crystal & symmetry & system & method & remark & result \\
\hline
LaNi2Al5 & Immm, No. 71 & substitutional Zn on the Ni site (ZnNi), 1-in-8 replacement & BLYP & - & density of states within about 0.4 eV of the Fermi energy 0.348 states/eV per atom \\
Ca3CrN3 & Cmcm, No. 63 & neutral N vacancy (VN) (site 2 of 2), cell size N_atoms = 28 & TASK & - & density of states within about 0.4 eV of the Fermi energy 0.210 states/eV per atom; spin polarization ratio near the Fermi energy 46.55 %; total spin moment m_s of the cell 4.982 Bohr magnetons \\
ordered Ta0.5Nb0.5W & F-43m, No. 216 & substitutional Ti on the Nb site (TiNb), 1-in-8 replacement & vdW-DF-cx & doubtful: it includes the strain energy of another functional's geometry & substitution energy E_sub 0.1 eV \\
PbCdOCl2(0 0 1) surface & P2_1/c, No. 14 & 8.9 Å thick & TASK & - & valence band maximum below the vacuum level 6.6 eV \\
Ti2FeCoSb2 & R3m & - & DFT (r2SCAN) & doubtful & B_0 129 GPa \\
Cs2SiH2F4 & C2/m & - & hybrid DFT (HSE06) & - & CBM effective mass 0.75 m_0 \\
Ca2Rh4Sn3Sb & C222, No. 21 & substitutional Bi on the Sn site (BiSn) (4-fold site), 1-in-9 replacement & hybrid DFT (HSE06) & - & density of states within about 0.4 eV of the Fermi energy 0.381 states/eV per atom \\
Mg2Sc3Zr & P4/mmm & - & PET-MAD-S 1.6 (machine-learned potential) & - & G_VRH 23.31 GPa; Hill-averaged Young's modulus 60.79 GPa; second-order elastic constant C11 91.56 GPa; second-order elastic constant C12 15.04 GPa; second-order elastic constant C13 47.01 GPa; second-order elastic constant C33 63.76 GPa \\